First-principles data

## KRbLaYTe₃S (space group Pm, no. 6)
r2SCAN results
density: 4.393 g/cm^3
⟨d_NN⟩: 3.097 Å
cell length a: 7.823 Å
b: 4.502 Å
unit cell dimension c: 8.748 Å
∠(a, c) of the conventional cell: 109.7 °